Simulation summary

When a neutral Bi vacancy in BiSeI (Pnma) (24-atom cell) is calculated with r2SCAN+D4, the net spin moment of the cell is 1 μB and the largest spin moment on one atom is 0.289 μB. When a neutral Hf vacancy (site 2 of 2) in Hf3ZrO8 (I-42m) (48-atom cell) is calculated with r²SCAN, the net spin moment of the cell is 4 μB and the largest spin moment on one atom is 0.748 μB. We ran r²SCAN on In substituting for Cd in CdZn5STe5 (P3m1) (1 in 4) (remark: doubtful: the moment doesn't fit the electron count, so bands are partly filled on this k-mesh) and found that its net spin moment of the cell is 0.778 μB and its largest spin moment on one atom is 0.129 μB. We ran PBE+D3(BJ) on a neutral sulfur vacancy (site 2 of 3) in ordered MoS1.5Te0.5 (P3m1) (simulation box of 24 atoms) (remark: doubtful) and found that its net spin moment of the cell is 0.121 μB and its largest spin moment on one atom is 0.038 μB. We ran GGA-PBEsol on an arsenic atom occupying a sulfur lattice site in a sheet of MoSSe (25% As substitution) (remark: doubtful) and found that its net spin moment of the cell is 0.479 μB and its largest spin moment on one atom is 0.084 μB. When a neutral aluminum-on-bismuth antisite defect (site 2 of 2) in bismuth iron aluminum oxide Bi2FeAlO6 (R3) (simulation box of 40 atoms) is calculated with GGA-PBEsol (remark: not the ground state), the net spin moment of the cell is 20 μB and the largest spin moment on one atom is 3.943 μB. We ran GGA-PBEsol on a neutral zinc vacancy (site 5 of 6) in Zn3S2Se (Cm) (simulation box of 36 atoms) (remark: doubtful: the moment doesn't fit the electron count, so bands are partly filled on this k-mesh) and found that its net spin moment of the cell is 0.697 μB and its largest spin moment on one atom is 0.063 μB. When a barium atom occupying a rubidium lattice site in rubidium chloride RbCl (Cmmm) (-1.2% equibiaxial strain parallel to (110), Ba doping level 12.5%) is calculated with GGA-PBEsol (remark: doubtful: the moment doesn't fit the electron count, so bands are partly filled on this k-mesh), the net spin moment of the cell is 0.682 μB and the largest spin moment on one atom is 0.070 μB. We ran GGA-PBE on a neutral nitrogen vacancy (site 3 of 4) in ordered Ge1.5Si1.5N4 (Imm2) (simulation box of 28 atoms) (remark: doubtful) and found that its net spin moment of the cell is 0.374 μB and its largest spin moment on one atom is 0.065 μB. When a sulfur atom occupying a nitrogen lattice site (next to 1 Ge and 2 Si) in GeSiN2O (Cm) (8.33% S substitution) is calculated with GGA-PBEsol, the net spin moment of the cell is 0.926 μB and the largest spin moment on one atom is 0.086 μB. We ran GGA-PBEsol on a neutral indium vacancy in scandium indium aluminum oxide ScInAl2O6 (R3) (simulation box of 40 atoms) and found that its net spin moment of the cell is 3 μB and its largest spin moment on one atom is 0.441 μB. We ran optB88-vdW on a neutral phosphorus vacancy in chalcopyrite ZnSnP2 (simulation box of 32 atoms) (remark: doubtful: the moment doesn't fit the electron count, so bands are partly filled on this k-mesh) and found that its net spin moment of the cell is 0.776 μB and its largest spin moment on one atom is 0.113 μB. We ran PBEsol+U on a cadmium atom occupying a vanadium lattice site in vanadium aluminum oxide VAl3O6 (R3) (site fraction 1/4) and found that its net spin moment of the cell is 5 μB and its largest spin moment on one atom is 1.644 μB. We ran revTPSS on an indium atom occupying a silicon lattice site in Hf2SnSiO8 (I-4m2) (site fraction 1/4) and found that its net spin moment of the cell is 1 μB and its largest spin moment on one atom is 0.094 μB. When Sb substituting for Mo in WMoSe4 (P-6m2) (under +2.4% of biaxial strain in the (0001) plane, 1 in 4) is calculated with PBE+D3(BJ), the net spin moment of the cell is 0.994 μB and the largest spin moment on one atom is 0.233 μB. We ran r²SCAN on a neutral Mg vacancy in antifluorite Mg2Ge (Fm-3m) (24-atom cell) (remark: doubtful) and found that its net spin moment of the cell is 0.295 μB and its largest spin moment on one atom is 0.026 μB. When a chlorine atom occupying a sulfur lattice site (site 2 of 3) in wurtz-stannite Li2CdSnS4 (site fraction 1/16) is calculated with mBJ, the net spin moment of the cell is 1 μB and the largest spin moment on one atom is 0.310 μB. When a bismuth atom occupying a sulfur lattice site (site 2 of 3) in WMoS3Se (P3m1) (8.33% Bi substitution) is calculated with PBE+D3(BJ) (remark: doubtful: the moment doesn't fit the electron count, so bands are partly filled on this k-mesh), the net spin moment of the cell is 0.752 μB and the largest spin moment on one atom is 0.116 μB. We ran GGA-PBE on a neutral strontium vacancy in ordered Ba0.5Sr0.5F2 (Pmn21) (simulation box of 24 atoms) and found that its net spin moment of the cell is 2 μB and its largest spin moment on one atom is 0.201 μB. We ran r²SCAN on a neutral zinc vacancy in ordered Mg0.6Zn0.4O (R-3m) (simulation box of 40 atoms) and found that its net spin moment of the cell is 2 μB and its largest spin moment on one atom is 0.207 μB. We ran LDA on neutral hydrogen at an interstitial site in ordered Ge0.25Si0.75 (P21/m) (simulation box of 32 atoms) (remark: doubtful) and found that its net spin moment of the cell is 0.000 μB and its largest spin moment on one atom is 0.000 μB. When a bismuth atom occupying a selenium lattice site (site 3 of 3) in In3GaTeSe3 (P3m1) (site fraction 1/12) is calculated with PBE+rVV10L (remark: doubtful: the moment doesn't fit the electron count, so bands are partly filled on this k-mesh), the net spin moment of the cell is 0.586 μB and the largest spin moment on one atom is 0.081 μB. We ran LDA on a neutral nitrogen vacancy (site 1 of 2) in orthorhombic MgGeN2 (simulation box of 32 atoms) and found that its net spin moment of the cell is 0.999 μB and its largest spin moment on one atom is 0.157 μB. When a phosphorus atom occupying a sulfur lattice site in corundum-type In2S3 (site fraction 1/18) is calculated with LDA, the net spin moment of the cell is 0.998 μB and the largest spin moment on one atom is 0.434 μB.